Task: estimate the ωB97M-V//ωB97X-D3(BJ) result for gaseous ZnEtBr (name: bromo(ethyl)zinc).
Answer: change in the cation's energy on relaxing from the neutral's geometry -0.58 eV

Task: estimate the r²SCAN+rVV10 result for the band of the Hf-Cl stretch of Cl bonded to Hf (mixed with the torsion of OH bonded to Si; one mode per cell) at the reacting site after the step O-H* + HfCl4 → O-HfCl3* + HCl on OH-terminated amorphous SiO$_2$ (4.1 OH nm⁻²) (1.5 nm² cell) (remark: such values missed their lab check in r2SCAN+rVV10; one small patch, and a learned potential made the glass; the product may have lower forms).
Answer: harmonic wavenumber 394 cm-1 and harmonic wavenumber with D in place of H 395 cm-1

Task: estimate the DFT (r2SCAN) result for interstitial N at the coincidence interface of B20 CoSi(001) with N-terminated TiN(111) (one solute atom per 1.15 nm², matched at 6:15 surface cells, rotated by 0°, TiN strained by 1.5% and -2.4%) (remark: this method missed its lab check; an idealized interface, with no sites tried inside the TiN; may not be fully relaxed; the host has moments that may be an artifact; the interface was relaxed in a higher electronic state).
Answer: Rice-Wang change in the work of separation per solute atom (negative if embrittling) (solute on the CoSi fracture surface) 0.02 eV and change in the work of separation per area (solute on the CoSi fracture surface) 0.00 J/m²

Task: estimate the hybrid DFT (HSE06) result for wurtzite GaN co-doped with Ca (8.33% of cation sites) and Zr (8.33% of cation sites) (stress-free, one quasi-random Ga40Ca4Zr4N48 cell, single domain) (remark: the same calculation in r2SCAN+rVV10 missed its lab check).
Answer: piezoelectric constant d33 5.4 pm/V, piezoelectric constant d31 -2.4 pm/V, piezoelectric constant d15 -3.7 pm/V and piezoelectric constant d33,f of a clamped film (along c) 3.72 pm/V

Task: estimate the DFT (r2SCAN) result for a Mg–C defect pair (Mg$_{\mathrm{Si}}$–C$_{\mathrm{Si}}$) in 4H-SiC (4H polytype, charge 0, C1 but nearly Cs symmetry, atom: the defect's C, with 3 C as neighbours) (remark: the ground state's spin is unsure).
Answer: on-site force constant (stiffest axis, with all other atoms held) 42.6 eV/Å², on-site force constant (middle axis, with all other atoms held) 28.1 eV/Å² and on-site force constant (softest axis, with all other atoms held) 16.5 eV/Å²

Q: What does DFT (PBEsol) give for ZB GaN containing 4.17% gadolinium (cation basis) (stress-free, one quasi-random Ga46Gd2N48 cell) (remark: not checked against measurements)?
A: The lattice constant a is 4.531 Å.

Q: What does RPBE//rev-vdW-DF2 give for CH$_2$CH$_2$CH$_2$C on Ir(211) (remark: the same calculation in rev-vdW-DF2 missed its lab check)?
A: The formation energy (against CH4(g) and H2(g)) is 3.32 eV.

Task: estimate the ωB97X-D3(BJ) result for gaseous Sb(vinyl)⁻ (doublet, anion of: vinylantimony).
Answer: zero-point energy 1.096 eV, lowest harmonic wavenumber 251 cm-1 and highest harmonic wavenumber 3172 cm-1

Task: estimate the DFT (r2SCAN) result for an O atom (bonded to 2 In, 1 Ga and 1 Zn at 1.84 to 2.44 Å) in amorphous In-Ga-Zn-O (In:Ga:Zn = 5:1:3) (defect-free, quenched sample 2) (remark: such values missed their lab check; a learned potential made the glass).
Answer: quadrupole coupling C_Q of ¹⁷O -3.96 MHz and field-gradient asymmetry η 0.39

Task: estimate the DFT (r2SCAN) result for the Nb vacancy at the coherent twin boundary on (112) in Nb (Im-3m) (after sliding sideways from the ideal structure).
Answer: relaxation volume (far from the fault) -8.1 Å³

Q: What does transition-state theory on optB88-vdW//r²SCAN+rVV10 give for tricarbonyl(2,3-dimethylbutadiene)ruthenium adsorbed on a full inhibitor layer of pyridine (bound by pyridine → C5H4N* + ½ H2; 4.7 per nm²) on bare Cu(111) (1.48 nm² cell, gas at 10 Pa) (remark: not checked against measurements; with estimated vibrations)?
A: The log10 of the equilibrium fractional coverage by the intact molecule, ignoring reactions (250 °C) is -9.1.

Task: estimate the r²SCAN with spin–orbit coupling result for ZrRhGa (P$\bar{6}$2m) (r2SCAN structure).
Answer: mean Fermi velocity 3.91 ×10⁵ m/s

Q: What does CCSD(T)//ωB97X-D3(BJ) give for the gas-phase dissociative ionization e⁻ + SeCl(NCO) → Se(NCO) + Cl⁺ + 2 e⁻ (remark: not checked against measurements)?
A: The thermochemical threshold energy at 0 K is 15.37 eV.

Q: What does r²SCAN + transition-state theory give for hydrogen interstitial (H_i) in amorphous Ga-Zn oxide with Ga:Zn = 1:5 (150-atom sample no. 4) (remark: a learned potential made the glass; the activation energy is too high, to judge by measurements)?
A: The log10 of the defect's diffusivity in cm²/s (at 100 °C, Fermi level at the conduction band minimum, with trapping at charge -1) is -15.2, the log10 of the defect's diffusivity in cm²/s (at 200 °C, Fermi level at the conduction band minimum, with trapping at charge -1) is -12.2, the log10 of the defect's diffusivity in cm²/s (at 300 °C, Fermi level at the conduction band minimum, with trapping at charge -1) is -10.3 and the log10 of the defect's diffusivity in cm²/s (at 400 °C, Fermi level at the conduction band minimum, with trapping at charge -1) is -9.0.

Q: What does r²SCAN molecular dynamics give for a lattice N atom given an initial recoil energy in Si$_3$N$_4$ (β-Si3N4 structure, off the threefold axes, bonded to 3 Si, 182-atom cell at 0 K, kicked along [0.21 -0.78 0.57 1], 27° from pointing at a bonded neighbour, on a line that passes 0.8 Å from the Si atom 1.5 Å ahead, one trajectory after a recoil of 24.8 eV)?
A: The number of vacant N sites left is 1, the number of vacant Si sites left is 0.00, the number of atoms left out of place (interstitial, shifted or on another element's site) is 2, the number of atoms that took a like atom's site is 1 and the final distance of the struck atom from its site is 2.8 Å.

Q: What does r²SCAN+rVV10 give for a freestanding (001)-oriented ZrO$_2$ thin film 6 cation layers thick, cut from the ferroelectric orthorhombic Pca2_1 phase (polar axis c, with 1 HCl taken up on each face per 27 Å² cell, faces named by its polarization as cut) (remark: not checked against measurements; the film left that phase as it relaxed, and what it became depends on the search)?
A: The mean bond length of O bound to 4 cations (at the polarization's negative face) is 2.21 Å, the mean Bader charge of O bound to 4 cations (at the polarization's negative face) is -1.35 e, the mean bond length of OH bound to 2 cations (at the polarization's negative face) is 2.17 Å and the mean Bader charge of OH bound to 2 cations (at the polarization's negative face) is -0.68 e.